Calculated properties

h-BN [P63/mmc] (-1% uniaxial strain along [1-100]) was studied in r2SCAN+rVV10, where its CBM effective mass equals 0.54 m_0.
Within r2SCAN+SOC, SnC5Si2 [P3m1] is found to have a density of states within about 0.2 eV of the Fermi energy of 0.091 states/eV per atom.
TiSi [Cmmm] was studied in DFT (PBEsol), where its volume equals 14.1 Å3/atom.
Within DFT (r2SCAN), 2H-aluminium nitride (+0.8% axial strain in the [0001] direction) is found to have a lowest Γ-point phonon frequency excluding acoustic modes (imaginary reported as negative) of 248.5 cm-1.
Within DFT (r2SCAN), TiLuSeO6 [P312] (with the lattice vectors of LuTiSO6) is found to have a density of states within about 0.2 eV of the Fermi energy of 0.479 states/eV per atom.
Within DFT (PBE), SiZr3O8 [P-4m2] is found to have a volume of 11.0 Å3/atom.
Within DFT (PBE), Ga2Pd2Sr [I4/mmm] is found to have a volume of 20.8 Å3/atom.
Within DFT (r2SCAN), Sn2Pb3SSe4 [Cm] is found to have a formation energy of -0.57 eV atom⁻¹.
Within DFT (PBE), ScLaSi2O7 [C2] is found to have a volume of 13.1 Å3/atom.
Ni5CoIrMn [Pmmm] was studied in DFT (PBE) (remark: doubtful: it includes the strain energy of another functional's geometry), where its formation energy equals -0.01 eV atom⁻¹.
Al2InScO6 [Cm] was studied in MACE-MPA-0+D3(BJ) (machine-learned potential), where its volume equals 11.6 Å3/atom.
ordered Ge0.75Sn0.25 [P21/m] (+1.6% equibiaxial strain in (001), other strain components zero) was studied in DFT (r2SCAN), where its ⟨d_NN⟩ equals 2.552 Å, its shortest Sn–X distance (X in the first shell) equals 2.605 Å and its longest Sn–neighbour distance in the first coordination sphere equals 2.743 Å.